Computed values

[r2SCAN+rVV10] ZnMe2 adsorbed on hydroxylated α-Al2O3(0001), with 15.3 bridging OH per nm², molecularly adsorbed at 0.73 per nm²: shortest bond length between an Zn atom of the adsorbate and an O atom of the surface = 2.17 Å, largest Δd(Zn-C) on adsorption = 0.065 Å